First-principles data

the gas-phase dissociative ionization e⁻ + Co(CO)(NO)(PMe3) → Co(CO)(NO) + PMe3⁺ + 2 e⁻ was studied in PBE0-D3(BJ)//ωB97X-D3(BJ) (remark: not checked against measurements), where its thermochemical threshold at 0 K equals 9.25 eV. Within PBEsol on HSE06 geometries, C on O's site next to Zn on Al's site in α-Al2O3 (R-3c) (charge 0, spin 1/2, about C1 symmetry, nucleus: O with 3 Al at 1.82 to 2.03 Å and 1 Zn at 2.11 Å, 2.55 Å from the atom with the most spin) (remark: this charge is never the stable one) is found to have an isotropic hyperfine interaction with the oxygen-17 nucleus of -32.0 MHz, an anisotropic ¹⁷O hyperfine coupling constant b (A∥ = a + 2b) of -12.6 MHz, a ¹⁷O quadrupolar coupling constant C$_{Q}$ of 1.54 MHz and an integrated spin magnetization in the atom's Voronoi volume of 0.080 electrons. Nb on Hf's site next to Si on Hf's site in monoclinic HfO2 (P21/c) (net spin 1 μB at charge 0 and 2 μB at charge -1, in a metastable form at charge 0) was studied in r2SCAN meta-GGA (remark: such barriers missed their lab check, and real ones can be far lower), where its non-radiative electron-capture barrier by Marcus theory, starting from charge state 0 equals 0.01 eV. The N$_\text{O}$–V$_\text{O}$ pair in HfO$_{4}$Si (I4$_{1}$/amd, No. 141) (charge +2, Cs symmetry, local vibrational mode: the only one, mainly a stretch of Si-N, in a phonon gap) was studied in HSE06 at r2SCAN's lattice (remark: its lab check passed, but had no case like this), where its vibrational frequency in the harmonic approximation equals 813 cm-1. Within PBEsol on HSE06 geometries, Be on C's site in 4H-SiC (P63mc) (4H polytype, charge +1, spin 3/2, on the quasi-cubic site of C, about C3v symmetry, nucleus: C with 4 Si at 1.87 to 1.89 Å, 3.17 Å from the atom with the most spin, mean of 3 alike) (remark: this charge is never the stable one) is found to have an isotropic ¹³C hyperfine coupling constant of 4.12 MHz, a ¹³C anisotropic hyperfine parameter b (A∥ = a + 2b) of 1.87 MHz and an integrated spin magnetization in the atom's Voronoi volume of 0.057 electrons. Cu$_\text{Zn}$ in ordered ZnSe$_{0.25}$S$_{0.75}$ (P-43m, No. 215) (ordered alloy) was studied in DD-RSH-CAM (remark: a further charge may be stable; this method missed its lab check), where its highest stable charge state equals 0.00 e and its lowest stable net charge equals -1 e. An ordered monolayer of the phosphonic acid C11H23O3P (R-PO(OH)2 → RPO3H* + ½ H2, R = undec-10-enyl) on clean Cu(100) single-crystal surface (Γ = 4.51 molecules nm⁻², 2/cell) was studied in optB88-vdW on rev-vdW-DF2 geometries (remark: not checked against measurements), where its reaction energy per molecule relative to the uncoated surface and gas-phase molecules (negative = favorable) equals -3.03 eV. the transition state of the gas-phase protolysis ZrF4 + HBr → ZrBrF3 + HF (singlet path) was studied in ωB97X-D3(BJ), where its breaking Zr–F bond length equals 2.09 Å, its Mayer bond order (MBO) of the Zr–F bond being broken equals 0.52, its breaking H–Br bond length equals 1.61 Å, its Mayer bond order (MBO) of the H–Br bond being broken equals 0.59, its r(Zr–Br) for the bond being formed equals 2.81 Å and its BO_Mayer(Zr–Br) of the forming bond equals 0.47. Within PBEsol on HSE06 geometries, the F$_\text{O}$–F$_\text{O}$ pair in α-quartz GeO$_{2}$ (charge +1, spin 1/2, about C1 symmetry, nucleus: Ge with 3 O at 1.73 to 2.08 Å, part of the defect and with the most spin) (remark: this charge is never the stable one; the isotropic part lacks core polarization) is found to have an isotropic component of the germanium-73 hyperfine tensor of -897 MHz and a ⁷³Ge axial hyperfine parameter b (defined by A∥ = a + 2b) of -14.1 MHz. Within binary-encounter-Bethe (BEB) theory on G0W0 levels//ωB97X-D3(BJ), gaseous B(CO) (name: carbonylboron) (remark: not checked against measurements) is found to have a k$_{iz}$ (Maxwellian, T$_{e}$ = 2 eV) of 1.3e-16 m³/s, a k$_{iz}$ (Maxwellian, T$_{e}$ = 3 eV) of 1e-15 m³/s, a k$_{iz}$ (Maxwellian, T$_{e}$ = 5 eV) of 6.5e-15 m³/s and a k$_{iz}$ (Maxwellian, T$_{e}$ = 10 eV) of 3.3e-14 m³/s. an extra Zn atom in amorphous MgSiO3 (charge 0, mean over cells' lowest sites) was studied in r2SCAN meta-GGA (remark: a learned potential made the glass), where its Q$_{B}$(Zn) equals 0.08 e and its total magnetisation equals 0.0 μ_B. An O atom (neighbours Zn at 1.94 Å (which has 4 O), In at 2.11 Å (6 O), In at 2.15 Å (5 O)) in amorphous In-Zn-O with In:Zn = 2:1 (defect-free quenched configuration #3, spectral broadening 1 eV, measured ZnO peak used as the energy calibration standard) was studied in r2SCAN with half a core hole (remark: not checked against measurements; a learned potential made the glass), where its cross section at the 1st of 2 maxima in the O K-edge NEXAFS spectrum equals 0.92 Mb and its cross section at the 2nd of 2 maxima in the O K-edge NEXAFS equals 0.91 Mb.